crystal & symmetry & system & functional & result & experimental value \\
\hline
B1 LiCl & - & ε_biax = +3% in the (110) plane & GGA-PBEsol & lowest zone-center optical phonon frequency (negative if imaginary) 141.1 cm-1; average high-frequency dielectric constant 3.022; direction-averaged n(0) 1.738 & unstrained LiCl (Fm-3m): electronic permittivity 2.75, refractive index 1.662 (at 589 nm, 298 K) \\
CsCl-type LiAu & Pm-3m & - & GGA-PBE & DOS near E_F (about ±0.2 eV) 0.236 states/eV per atom; Fermi-surface average of v_F 9.141 10⁵ m/s; total-energy difference E − E_P2/m -68.09 meV per atom & - \\
CuPt-ordered GaInP2 & - & ε_biax = -2% in the (0001) plane & GFN1-xTB (tight binding) & atomic volume 23.5 Å3/atom & - \\
In2Cu3Ni3 & Pmm2, orthorhombic & - & PET-OMat-S (machine-learned potential) & atomic volume 13.6 Å3/atom & - \\